Calculated properties

| compound | space group | case | method | result |
|---|---|---|---|---|
| SSc | - | slab cut parallel to the (001) plane, about 8 Å thick, with tin in place of the outermost scandium | PBE | electronic density of states near the Fermi level (within about 0.2 eV) 0.489 states/eV per atom |
| IMoP | P63mc | ultrathin sheet, 5-layer | PBE+D3(BJ) | electronic density of states near the Fermi level (within about 0.2 eV) 0.337 states/eV per atom |
| ZrV2CN2 | P3m1 | (11-20) surface, 9.1 Å film | PBEsol | electronic density of states near the Fermi level (within about 0.2 eV) 0.538 states/eV per atom |
| bcc Au(110) slab | - | 9.2 Å thick film | optB88-vdW | electronic density of states near the Fermi level (within about 0.2 eV) 0.313 states/eV per atom |
| hcp Al(11-20) slab | - | 10.0 Å thick film | PBEsol | electronic density of states near the Fermi level (within about 0.2 eV) 0.453 states/eV per atom |
| ordered Hf0.5Ti0.5Se2 | C2/m | - | LDA | electronic density of states near the Fermi level (within about 0.2 eV) 0.234 states/eV per atom |
| AgBiIn(010) slab | Imm2 | 4.2 Å thick film | PBEsol | electronic density of states near the Fermi level (within about 0.2 eV) 0.759 states/eV per atom |
| Al2NiPt(100) slab | Pmn21 | 6.2 Å thick film | PBE+rVV10L | electronic density of states near the Fermi level (within about 0.2 eV) 0.463 states/eV per atom |
| IrPtAl3 | P3m1 | (11-20) surface, 8.4 Å film | LDA | electronic density of states near the Fermi level (within about 0.2 eV) 0.476 states/eV per atom |
| CN2Zr3 | P-3m1 | - | LDA | electronic density of states near the Fermi level (within about 0.2 eV) 0.308 states/eV per atom |
| CTa2 | - | slab cut parallel to the (10-10) plane, about 8 Å thick, with tungsten in place of the outermost tantalum | PBE | electronic density of states near the Fermi level (within about 0.2 eV) 0.616 states/eV per atom |
| MoN2Ti | - | slab cut parallel to the (10-10) plane, about 7 Å thick, with carbon in place of the outermost nitrogen | PW91 | electronic density of states near the Fermi level (within about 0.2 eV) 0.501 states/eV per atom |
| hcp Cu(0001) slab | - | 6.4 Å thick film | PBE | electronic density of states near the Fermi level (within about 0.2 eV) 0.355 states/eV per atom |
| PdCo2Si6 | P-3m1 | (10-11) surface, 12.4 Å film | LDA | electronic density of states near the Fermi level (within about 0.2 eV) 0.352 states/eV per atom |
| CoFe | - | slab cut parallel to the (110) plane, ~8 Å thick | RPBE | electronic density of states near the Fermi level (within about 0.2 eV) 0.605 states/eV per atom; spin polarisation in the vicinity of the Fermi level -55.34 %; largest local magnetic moment (spin contribution) 2.901 μ_B |
| hcp Y(11-20) slab | - | 9.0 Å thick film | LDA | electronic density of states near the Fermi level (within about 0.2 eV) 1.861 states/eV per atom |